| Compound | Symmetry | System | Method | Electron work function [eV] |
|---|---|---|---|---|
| YCu2 | P6/mmm | (11-22) surface | r2SCAN | 3.45 |
| NaPtGa2 | Cmcm | (010) surface | r2SCAN+rVV10 | 2.84 |
| Ta₂Nb₃C₄ | C2/m | (101) surface plane | r2SCAN | 3.82 |
| Mn₄GeP | Pnma | (100) surface plane | r2SCAN | 3.82 |
| Y₅Ge₄Se₁₄ | C2/m | (001) surface plane | r2SCAN | 6.51 |
| VNi₂Be | P6₃/mmc | (213̄0) surface plane, no spin | PBEsol | 4.58 |
| Mn₃Cu | P4/nmm | (001) surface plane | r2SCAN | 4.31 |
| CaGd₃Tb₄N₈ | Cmmm | (401) surface plane | r2SCAN | 3.62 |